Compound; Space group; Theory; Lattice constant a [Å]; c-axis lattice parameter [Å]; Volumetric mass density [g/cm3]; Mean distance to the closest neighbouring atom [Å]
PtSSe; P3m1, #156; PBE+D3(BJ); 3.679; 18.81; 9.224; 2.458